DFT results

We ran r2SCAN on Nb2Ni3Rh3 (space group Pmmm) and found that its bare intraband plasma frequency ħω_p is 3.42 eV, its minimum unscreened ħω_p over polarizations is 3.05 eV, its lowest plasmon excitation energy is 9.40 eV, its α_s (opaque sample) is 37 %, its visible light transmittance of a 10 nm film is 8 % and its spectral width of the hyperbolic regime is 0.00 eV.